DFT results

Task: estimate the RPBE against the same mixture relaxed again result for Mg$_{16}$BiSi$_7$O$_{31}$F (R3m) (compare: mixture).
Answer: RPBE energy relative to the mixture of competing phases 106 meV per atom

Q: What does RPBE against the same mixture relaxed again give for Au$_2$Rh$_3$Zr (P-3m1) (compare: mixture)?
A: The RPBE energy relative to the mixture of competing phases is 31 meV per atom.

Task: estimate the RPBE against the same mixture relaxed again result for Mg$_4$CuO$_5$ (Pnnm) (compare: mixture).
Answer: RPBE energy relative to the mixture of competing phases 42 meV per atom

Task: estimate the RPBE against the same mixture relaxed again result for Sr$_2$MnGe$_3$P$_6$O$_{24}$ (P-1) (compare: mixture).
Answer: RPBE energy relative to the mixture of competing phases 20 meV per atom

Q: What does RPBE against the same mixture relaxed again give for SnSO4 (Pnma) (compare: mixture)?
A: The RPBE energy relative to the mixture of competing phases is -62 meV per atom.

Q: What does RPBE against the same mixture relaxed again give for Pd15CuBeBi7 (P1) (compare: mixture)?
A: The RPBE energy relative to the mixture of competing phases is 58 meV per atom.

Task: estimate the RPBE against the same mixture relaxed again result for full-Heusler HfCo$_2$Si (compare: mixture).
Answer: RPBE energy relative to the mixture of competing phases 142 meV per atom

Q: What does RPBE against the same mixture relaxed again give for SnCa$_8$Ba$_7$O$_{16}$ (Pmn2$_1$) (compare: mixture)?
A: The RPBE energy relative to the mixture of competing phases is 63 meV per atom.

Q: What does RPBE against the same mixture relaxed again give for B20 CoSi (P2$_1$3) (compare: mixture)?
A: The RPBE energy relative to the mixture of competing phases is -128 meV per atom.